Simulation summary

tetragonal LuTiSi(101) surface [P4/nmm], half a plane of Si termination above Ti
functional: r²SCAN
γ_surf: 1.92 J m⁻²